DFT results

trigonal HfWN2 (space group P3m1) was studied in SevenNet-0 (machine-learned potential), where its Hill-averaged shear modulus GH equals 107.7 GPa, its Young's modulus (Voigt–Reuss–Hill average) equals 291.8 GPa, its single-crystal elastic constant C11 equals 465.2 GPa, its single-crystal elastic constant C12 equals 255.3 GPa, its single-crystal elastic constant C13 equals 230.0 GPa and its single-crystal elastic constant C33 equals 702.1 GPa.
Mg3Zn2CdSe6 (space group P31m) was studied in r2SCAN+D4, where its Hill-averaged shear modulus GH equals 19.51 GPa, its Young's modulus (Voigt–Reuss–Hill average) equals 52.42 GPa, its single-crystal elastic constant C11 equals 84.05 GPa, its single-crystal elastic constant C12 equals 45.71 GPa and its single-crystal elastic constant C13 equals 37.35 GPa.
Al8P7As (space group R3) was studied in GFN1-xTB (tight binding), where its Hill-averaged shear modulus GH equals 35.95 GPa, its Young's modulus (Voigt–Reuss–Hill average) equals 91.21 GPa, its single-crystal elastic constant C11 equals 112.3 GPa, its single-crystal elastic constant C12 equals 38.91 GPa, its single-crystal elastic constant C13 equals 43.78 GPa and its single-crystal elastic constant C33 equals 113.8 GPa.
monoclinic ordered Bi2S1.5Te1.5 (space group P2/m) was studied in PBE+D3(BJ), where its Hill-averaged shear modulus GH equals 21.22 GPa and its Young's modulus (Voigt–Reuss–Hill average) equals 52.94 GPa.
Fe3MnB2 (space group Fmm2) was studied in PET-OMat-S (machine-learned potential), where its Hill-averaged shear modulus GH equals 125.7 GPa, its Young's modulus (Voigt–Reuss–Hill average) equals 297.1 GPa, its polycrystalline Poisson's ratio ν (Hill average) equals 0.181, its aggregate compressional wave velocity VP equals 6.569 km/s, its transverse sound velocity vt of the polycrystalline aggregate equals 4.098 km/s and its elastic-constant Debye temperature TD equals 645.7 K.
Within MACE-MPA-0 (machine-learned potential), rhombohedral MgZnSi2O6 (space group R3) is found to have a Hill-averaged shear modulus GH of 89.52 GPa, a Young's modulus (Voigt–Reuss–Hill average) of 230.1 GPa, a single-crystal elastic constant C11 of 392.2 GPa, a single-crystal elastic constant C12 of 142.0 GPa, a single-crystal elastic constant C13 of 71.85 GPa and a single-crystal elastic constant C33 of 288.1 GPa.
Sc3GaGe (space group Pm-3m) was studied in PET-OMAD-S (machine-learned potential), where its Hill-averaged shear modulus GH equals 39.66 GPa, its Young's modulus (Voigt–Reuss–Hill average) equals 98.74 GPa, its single-crystal elastic constant C11 equals 180.7 GPa, its single-crystal elastic constant C12 equals 6.37 GPa, its single-crystal elastic constant C44 equals 21.93 GPa and its polycrystalline Poisson's ratio ν (Hill average) equals 0.245.
Within rigid-ion Morse (force field), Ba2ZrSnO6 (space group P4/mmm) is found to have a Hill-averaged shear modulus GH of 99.10 GPa, a Young's modulus (Voigt–Reuss–Hill average) of 248.2 GPa, a single-crystal elastic constant C11 of 324.9 GPa, a single-crystal elastic constant C12 of 88.80 GPa, a single-crystal elastic constant C13 of 90.37 GPa and a single-crystal elastic constant C33 of 315.0 GPa.